Simulation summary

Compound	Case	Theory	Remark	⁶⁷Zn quadrupolar coupling constant C_Q [MHz]
amorphous Ga-Zn oxide (Ga:Zn = 1:5)	Zn atom (bonded to 3 O and 1 H; to 4 O without the defect; 1.70 Å from the defect) at an O vacancy holding one H (charge -1; as H on metal; the missing O was bonded to 4 Zn; nearest metals Zn at 1.6 Å, Zn at 1.8 Å, Zn at 2.1 Å, Zn at 2.3 Å and Zn at 3.1 Å)	HSE06 on r2SCAN geometries	such values missed their lab check; a learned potential made the glass; it may ionize in a larger cell; metals trap two of the electrons, and in HSE06 such forms are almost never as stable as charge +1	22.8